{"formula": "Ti2CO", "sg": "R-3m", "xc": "DFT (PBE)", "mean density of states in a window of roughly ±0.4 eV centred on EF [states/eV per atom]": 0.395}
{"formula": "Ca3VCAs2", "sg": "P-6m2", "case": "neutral As vacancy defect (Va_As), 28 atoms/cell", "xc": "DFT (PBE)", "mean density of states in a window of roughly ±0.4 eV centred on EF [states/eV per atom]": 0.604, "spin polarization P close to the Fermi level [%]": 27.35, "net spin magnetic moment per cell [μ_B]": 8.382, "maximum local spin moment [μ_B]": 1.659}
{"formula": "Ta2NbC3 (tantalum niobium carbide)", "sg": "P-6m2", "case": "neutral Ta vacancy defect (Vac_Ta) (site 1 of 3), 36 atoms/cell", "xc": "r2SCAN meta-GGA", "mean density of states in a window of roughly ±0.4 eV centred on EF [states/eV per atom]": 0.295}
{"formula": "PdGa5 intermetallic", "sg": "I4/mcm", "case": "neutral Pd-on-Ga antisite (Pd_Ga) (9-fold site), 48 atoms/cell", "xc": "r2SCAN meta-GGA", "mean density of states in a window of roughly ±0.4 eV centred on EF [states/eV per atom]": 0.269}
{"formula": "SbNbS4", "sg": "P3m1", "xc": "DFT-LDA", "mean density of states in a window of roughly ±0.4 eV centred on EF [states/eV per atom]": 0.529}
{"formula": "shandite-type Ni3Tl2S2", "case": "Cl substituting for S (Cl_S), 12.5% Cl-doped", "xc": "DFT (PBEsol)", "remark": "doubtful: the average over energy may be far from the value at the Fermi level itself, and can even change the other way", "mean density of states in a window of roughly ±0.4 eV centred on EF [states/eV per atom]": 0.590}
{"formula": "NbSn2S4Se2", "sg": "P3m1", "case": "As substituting for Se (As_Se) (next to 3 Sn), 1/8 substitution", "xc": "PBE+D3(BJ)", "mean density of states in a window of roughly ±0.4 eV centred on EF [states/eV per atom]": 0.297}
{"formula": "Fe7Co intermetallic", "sg": "Im-3m", "xc": "WC", "mean density of states in a window of roughly ±0.4 eV centred on EF [states/eV per atom]": 0.843, "spin polarization P close to the Fermi level [%]": 11.12, "maximum local spin moment [μ_B]": 2.389}
{"formula": "half-Heusler NiZnSb", "case": "Au substituting for Ni (Au_Ni), 1/8 substitution", "xc": "revPBE", "mean density of states in a window of roughly ±0.4 eV centred on EF [states/eV per atom]": 0.338}
{"formula": "Ni4GeSi3", "sg": "R3", "xc": "DFT (PBEsol)", "mean density of states in a window of roughly ±0.4 eV centred on EF [states/eV per atom]": 0.389}
{"formula": "Fe4AsP", "sg": "P4mm", "case": "Sn substituting for As (Sn_As), 1/4 substitution", "xc": "DFT (PBE)", "remark": "not the ground state", "mean density of states in a window of roughly ±0.4 eV centred on EF [states/eV per atom]": 0.967, "net spin magnetic moment per cell [μ_B]": 25.91, "maximum local spin moment [μ_B]": 2.480}
{"formula": "KIn2Ga2 intermetallic", "sg": "I4/mmm", "case": "Al substituting for Ga (Al_Ga), 25% Al-doped", "xc": "optB88-vdW", "mean density of states in a window of roughly ±0.4 eV centred on EF [states/eV per atom]": 0.316}
{"formula": "Ti2AlCu intermetallic", "sg": "P4/mmm", "case": "neutral H in an interstitial position (H_i), 32 atoms/cell", "xc": "DFT (PBEsol)", "mean density of states in a window of roughly ±0.4 eV centred on EF [states/eV per atom]": 0.901}
{"formula": "ZrTa4C5 (zirconium tantalum carbide)", "sg": "R-3m", "xc": "r2SCAN meta-GGA", "mean density of states in a window of roughly ±0.4 eV centred on EF [states/eV per atom]": 0.281}
{"formula": "monoclinic Nb6C5", "sg": "C2/m", "xc": "DFT (PBEsol)", "mean density of states in a window of roughly ±0.4 eV centred on EF [states/eV per atom]": 0.342}
{"formula": "Ti2AlN MAX phase", "xc": "DFT-LDA", "mean density of states in a window of roughly ±0.4 eV centred on EF [states/eV per atom]": 0.451}
{"formula": "TaN (tantalum nitride)", "sg": "P-6m2", "case": "biaxially strained by -2.4% in the (0001) plane", "xc": "r²SCAN+SOC", "mean density of states in a window of roughly ±0.4 eV centred on EF [states/eV per atom]": 0.029}
{"formula": "HfZr2N3 (hafnium zirconium nitride)", "sg": "I4/mmm", "case": "neutral H in an interstitial position (H_i), 30 atoms/cell", "xc": "DFT (PBEsol)", "mean density of states in a window of roughly ±0.4 eV centred on EF [states/eV per atom]": 0.298}
{"formula": "NbWO4 (niobium tungsten oxide)", "sg": "P-6m2", "case": "biaxially strained by +1.5% in the (0001) plane", "xc": "r2SCAN meta-GGA", "remark": "doubtful", "mean density of states in a window of roughly ±0.4 eV centred on EF [states/eV per atom]": 0.323}
{"formula": "Th2SbN2", "sg": "I4/mmm", "case": "Bi substituting for Sb (Bi_Sb), 1-in-5 doping, with -2% equibiaxial strain parallel to (001)", "xc": "r²SCAN+SOC", "mean density of states in a window of roughly ±0.4 eV centred on EF [states/eV per atom]": 0.201}
{"formula": "TaW3Ge4Si4", "sg": "Cm", "xc": "DFT-LDA", "mean density of states in a window of roughly ±0.4 eV centred on EF [states/eV per atom]": 0.247}
{"formula": "TaWN2 (tantalum tungsten nitride)", "sg": "Pmm2", "case": "neutral W vacancy defect (Vac_W), 32 atoms/cell", "xc": "DFT (PBEsol)", "mean density of states in a window of roughly ±0.4 eV centred on EF [states/eV per atom]": 0.233}
{"formula": "rock salt CrN", "case": "neutral N vacancy defect (Vac_N), 32 atoms/cell", "xc": "DFT (PBEsol)", "remark": "not the ground state; doubtful: the cells may be in different spin or electronic states, so their differences needn't come from the stated change", "mean density of states in a window of roughly ±0.4 eV centred on EF [states/eV per atom]": 0.571, "spin polarization P close to the Fermi level [%]": 18.87, "net spin magnetic moment per cell [μ_B]": 13.34, "maximum local spin moment [μ_B]": 2.405}
{"formula": "B27-TiB", "case": "W substituting for Ti (W_Ti), 1/16 substitution", "xc": "DFT (PBEsol)", "mean density of states in a window of roughly ±0.4 eV centred on EF [states/eV per atom]": 0.487}